At the HISS level, the (010) face of orthorhombic scandium telluride (Sc$_{2}$Te$_{3}$) in Immm (film thickness 8.7 Å) shows an ionisation energy of 5.71 eV.
At the DFT (PBEsol) level, monoclinic V$_{2}$MnPd$_{8}$ intermetallic in C2/m (remark: doubtful) shows a cell volume per atom of 14.2 Å³/atom.
According to DFT (PBEsol), Ge substituting for C (site 6 of 6) in Ta2NbSi3C6 in P3m1 (1 in 24) has an electronic DOS in a window of about ±0.4 eV centered on the Fermi energy of 0.228 states/eV per atom.
At the HSE06 hybrid DFT level, the (100) face of tetragonal cadmium zinc oxide (CdZn$_{2}$O$_{3}$) in I$\bar{4}$m2 (film thickness 9.9 Å) shows an average distance from each atom to its closest neighbor of 1.973 angstrom, a vertical distance between the film's topmost and bottommost nuclei of 8.468 angstrom and a shortest interatomic contact of 1.861 angstrom.
At the PET-OMat-S (machine-learned potential) level, rhombohedral Sc$_{4}$RuZnGa$_{2}$ intermetallic in R$\bar{3}$m shows a stiffness matrix element C44 of 38.63 GPa, a Poisson's ratio (Hill) of 0.286, a longitudinal sound speed in the polycrystalline material of 5.293 km s⁻¹, an isotropic aggregate V$_{S}$ of 2.897 km s⁻¹ and a Debye temperature from elastic constants of 365.7 K.
At the rMS-RPBEl level, a (110) slab of HfPd$_{2}$Sn intermetallic (with a thickness of about 9 Å) shows a work function Φ of 4.06 eV.
At the PET-OMAD-S (machine-learned potential) level, Ti2TaSi6 in C222 shows a G$_{VRH}$ of 106.2 GPa, a Young's modulus (Voigt–Reuss–Hill average) of 258.2 GPa, a largest normal-mode wavenumber at the simulation cell's Brillouin-zone center of 388.8 cm-1, a Poisson's ratio (Hill) of 0.215, a longitudinal sound speed in the polycrystalline material of 7.059 km s⁻¹ and an isotropic aggregate V$_{S}$ of 4.251 km s⁻¹.
According to BLYP, v$_{\mathrm{In}}^{0}$ in rhombohedral ordered In$_{0.25}$Al$_{0.75}$P$_{0.75}$As$_{0.25}$ in R3m (32-atom simulation cell) (remark: doubtful: the moment doesn't fit the electron count, so bands are partly filled on this k-mesh) has a net spin magnetization integrated over the cell of 0.778 μ_B and a highest spin moment of any atom of 0.615 μ_B.
At the DFT (PBEsol) level, orthorhombic ordered Zr$_{0.5}$Ti$_{1.5}$Si in Fmm2 shows a cell volume per atom of 16.1 Å³/atom.
At the MACE-MPA-0 (machine-learned potential) level, orthorhombic CoCu$_{7}$Pd intermetallic in Imm2 shows a heat of formation of 0.04 eV atom⁻¹.
According to vdW-DF2, La$_{\mathrm{Ba}}$ (12-fold site) in tI32-BaGe$_{3}$ (1 of 8 replaced) has an electronic DOS in a window of about ±0.4 eV centered on the Fermi energy of 0.422 states/eV per atom.
According to vdW-DF-cx, the (101) face of tetragonal VIr$_{3}$In$_{2}$ intermetallic in P4/mmm (film thickness 11.2 Å) has an electronic DOS in a window of about ±0.2 eV centered on the Fermi energy of 0.635 states/eV per atom.
At the vdW-DF3-opt1 level, rhombohedral palladium zirconium fluoride (PdZrF$_{6}$) in R$\bar{3}$ shows an electronic DOS in a window of about ±0.4 eV centered on the Fermi energy of 0.612 states/eV per atom.
According to HISS, orthorhombic RhNi$_{5}$In$_{3}$Sn$_{3}$ intermetallic in Pmm2 has an electronic DOS in a window of about ±0.4 eV centered on the Fermi energy of 0.321 states/eV per atom.
According to SevenNet-0 (machine-learned potential), the (10$\bar{1}$0) face of hexagonal TiNiGa intermetallic in P$\bar{6}$2m (film thickness 17.4 Å) has a surface energy σ of 1.73 J/m^2.
At the DFT-LDA level, cubic Mg$_{7}$In intermetallic in Fm$\bar{3}$m (remark: doubtful) shows an electronic DOS in a window of about ±0.4 eV centered on the Fermi energy of 0.383 states/eV per atom.